DFT results

Formula, Method, Activation barrier from the separately adsorbed reactants [eV]
the reaction Rh(Cp)* + O* → Rh* + cyclo[CH(O)CHCHCHCH]* on Rh(100), RPBE//rev-vdW-DF2, 2.50